First-principles data

## Ag$_6$Pt in R$\bar{3}$m
r²SCAN results
mean Bader basin volume (Pt): 19.9 Å³
mean Bader basin volume (Ag): 16.5 Å³

## Zn$_2$MnCr in Pm
r²SCAN results
states at the Fermi level per eV per atom of its element (Cr 3d): 0.45
states at the Fermi level per eV per atom of its element (Mn 3d): 0.52
states at the Fermi level per eV per atom of its element (Zn 3d): 0.009